Calculations on tetragonal MgCd3Te4 (I-42m) with r2SCAN + SOC yield a undoped Seebeck coefficient with scattering by density of states (900 K) of -793 μV/K.
Calculations on Na3IrO4 (Cmmm) with DFT (r2SCAN) yield a mean phonon frequency (Na) of 224 cm-1, a mean phonon frequency (Ir) of 190 cm-1 and a mean phonon frequency (O) of 446 cm-1.
With DFT (r2SCAN), we obtain for rhombohedral RhRuF6 (R-3) an energy above hull of 0.0 meV/atom, a cohesive energy of 3.97 eV/atom and a density of 5.50 g/cm³.
Calculations on rhombohedral MgS (R3m) with hybrid DFT (HSE06) yield an electronic permittivity of 3.74, a refractive index of 1.93, a birefringence of 0.014, a reflectance below the gap of 0.101 and an electronic polarisability of 5.17 Å³ per formula unit. Experimentally, MgS (Fm-3m) has a refractive index of 2.271 (at 589 nm, 298 K). Experimentally, MgS (rock-salt, Fm-3m) has an electronic permittivity of 5.11.
With DFT (r2SCAN), we obtain for rhombohedral Ag2TiTeO6 (R3) an isochoric specific heat at 298 K of 0.399 J/(g K).
Calculations on orthorhombic Ba2AgF6 (Cmce) with DFT (r2SCAN) yield a nearest neighbours (Ag–F) of 2.07 Å and a nearest neighbours (Ba–F) of 2.61 Å.
With DFT (r2SCAN), we obtain for monoclinic Lu11Y5O24 (C2) a largest shear thickness coupling k2 of 0.0 %, a largest clamped film e31f of 0.02 C/m² and a largest harvesting figure of 0 GPa.
With DFT (r2SCAN), we obtain for O 1s in orthorhombic Ba2In2O5 (reference: IrO2, in space group 136) a binding energy from the valence band top of 528.12 eV, a binding energy shift of -1.88 eV, an initial state part of the shift of -3.15 eV and a screening part of the shift of 1.27 eV.
With r2SCAN + SOC, we obtain for electrons in NiPd3S4 (P42/m) (remark: The undoped crystal's own electrons and holes change the coefficient by 10 μV/K or more up to 10¹⁸ per cm³ at 300 K, up to 10¹⁹ at 600 K and up to 10²⁰ at 900 K, and the second set's often at heavier doping and lower temperature too. Those values hang on the gap, and on giving electrons and holes the same relaxation time. r2SCAN usually makes a gap too narrow. HSE06 gives these bands a gap of 1.06 eV) a highest power factor over relaxation time (with a coefficient of at least 100 microvolt per K, 300 K) of 3.6 ×10¹⁰ W/(m K² s) and a highest power factor over relaxation time (with a coefficient of at least 100 microvolt per K, 600 K) of 12 ×10¹⁰ W/(m K² s).
With DFT (r2SCAN), we obtain for monoclinic Cu2In2Se3S (C2) a vibrational free energy (50 K) of 27 meV/atom, a vibrational free energy (100 K) of 21 meV/atom, a vibrational free energy (200 K) of -2 meV/atom, a vibrational free energy (298 K) of -36 meV/atom, a vibrational free energy (600 K) of -185 meV/atom and a vibrational free energy (1000 K) of -441 meV/atom.
With r2SCAN + SOC, we obtain for conduction-band electrons in cubic Nd2Pt2O7 (Fd-3m) (remark: The undoped crystal's own electrons and holes change the coefficient by 10 μV/K or more up to 10¹⁸ per cm³ at 900 K, and the second set's often at heavier doping and lower temperature too. Those values hang on the gap, and on giving electrons and holes the same relaxation time. r2SCAN usually makes a gap too narrow. In the DFT code and without spin-orbit coupling, HSE06 gives these bands a gap of 2.67 eV) a Seebeck coefficient at 600 K (doping 1e+18 per cm³) of -638 μV/K, a Seebeck coefficient at 600 K (doping 1e+19 per cm³) of -441 μV/K, a Seebeck coefficient at 600 K (doping 1e+20 per cm³) of -247 μV/K and a Seebeck coefficient at 600 K (doping 1e+21 per cm³) of -87 μV/K.
Calculations on MoI3 (P63/mcm) (at 600 K) with r2SCAN+U+rVV10 yield a lattice thermal conductivity within one 100 nm grain (a) of 0.24 W/(m K), a lattice thermal conductivity within one 100 nm grain (b) of 0.24 W/(m K) and a lattice thermal conductivity within one 100 nm grain (c) of 2.4 W/(m K).
Calculations on electrons in Lu2ZrO5 (Cmcm) with r2SCAN + SOC yield a Seebeck coefficient at 900 K (doping 1e+18 per cm³) of -576 μV/K, a Seebeck coefficient at 900 K (doping 1e+19 per cm³) of -380 μV/K, a Seebeck coefficient at 900 K (doping 1e+20 per cm³) of -204 μV/K and a Seebeck coefficient at 900 K (doping 1e+21 per cm³) of -115 μV/K.
With DFT (r2SCAN), we obtain for monoclinic BaAsSe2 (C2) (remark: signs depend on the cell's orientation) a second-harmonic coefficient (d16) of -47.6 pm/V, a second-harmonic coefficient (d14) of 11.6 pm/V, a second-harmonic coefficient (d22) of 3.33 pm/V and a second-harmonic coefficient (d23) of -0.42 pm/V.
With DFT (r2SCAN), we obtain for α-SrCN2 (Pnma) a mean phonon frequency (Sr) of 128 cm-1, a mean phonon frequency (C) of 849 cm-1 and a mean phonon frequency (N) of 544 cm-1.
Calculations on monoclinic YCoF5 (C2/c) (at 300 K) with r2SCAN+U yield a frequency below which heat is carried (50%) of 69 cm-1 and a frequency below which heat is carried (90%) of 277 cm-1.
With hybrid DFT (HSE06), we obtain for monoclinic Sr5SnS6 (C2/m) an electronic permittivity of 5.06, a refractive index of 2.25, a birefringence of 0.003, a reflectance below the gap of 0.148 and an electronic polarisability of 44.2 Å³ per formula unit.
Calculations on tetragonal Ca2OTe (P4/nmm) (at 600 K) with DFT (r2SCAN) yield a frequency below which heat is carried (50%) of 63 cm-1 and a frequency below which heat is carried (90%) of 256 cm-1.
With DFT (r2SCAN), we obtain for Cu2ZnSiTe2S2 (C2) a highest phonon frequency of 476 cm-1, a highest longitudinal phonon frequency at gamma of 476 cm-1, a mean phonon frequency of 186 cm-1, a Debye temperature of the mean phonon frequency of 357 K, a widest phonon gap of 68 cm-1 and a zero point energy of 34.6 meV/atom.
Calculations on orthorhombic RbCuO2 (Cmcm) (at 600 K) with DFT (r2SCAN) yield a frequency below which heat is carried in 100 nm grains (50%) of 187 cm-1 and a frequency below which heat is carried in 100 nm grains (90%) of 356 cm-1.
Calculations on holes in ZnWO4 (P2/c) with r2SCAN + SOC yield a Seebeck coefficient at 300 K (doping 1e+18 per cm³) of 735 μV/K, a Seebeck coefficient at 300 K (doping 1e+19 per cm³) of 537 μV/K, a Seebeck coefficient at 300 K (doping 1e+20 per cm³) of 341 μV/K and a Seebeck coefficient at 300 K (doping 1e+21 per cm³) of 158 μV/K.
Calculations on YCd3 (Cmcm) with DFT (r2SCAN) yield a plasma energy of 4.7 eV, a root mean square Fermi speed of 0.67 ×10⁶ m/s, a states of both spins at Fermi level of 0.43 per eV per atom, an electron phonon coupling lambda of 0.35, a transport electron phonon coupling of 0.36 and a phonon energy below which half of the transport coupling lies of 9.4 meV.
With r2SCAN+rVV10, we obtain for CdI2-type PtO2 a rms displacement along one axis at 0 K (Pt) of 0.026 Å and a rms displacement along one axis at 0 K (O) of 0.048 Å.
Calculations on orthorhombic Ni3CoF8 (C222) (at 300 K) with r2SCAN+U yield a cubic forces at classical thermal displacements percent of harmonic of 21, a four phonon percent of heat carrying phonons scattering of 9 and a tunnelling percent of conductivity of 5.